{"compound": "CsFe₃(SeO₃)₂F₆(101̄2) surface", "space_group": "P3̄m1, #164", "system": "top layer F, then O", "method": "r2SCAN+U", "γ_surf [J/m2]": 0.6}
{"compound": "zinc-blende Ge₀.₅Si₀.₅(1 0 0) surface", "space_group": "F4̄3m, #216", "system": "top layer Si, then Ge, from the bulk band edges", "method": "hybrid DFT (HSE06)", "ionization energy [eV]": 5.2}
{"compound": "4H-silicon carbide", "space_group": "P6₃mc, #186", "system": "complex formed by a vanadium-for-Si substitution and a F-for-C substitution", "method": "DFT (r2SCAN)", "metastable transition level ε(+1/+2) measured from the VBM [eV]": 1.05, "metastable transition level ε(0/+1) measured from the VBM [eV]": 1.19}
{"compound": "Hg₂GeO₄(1 1 1) surface", "space_group": "Fddd, #70", "system": "top layer Hg, then O, from the bulk band edges", "method": "DFT (r2SCAN)", "ionization energy [eV]": 7.0}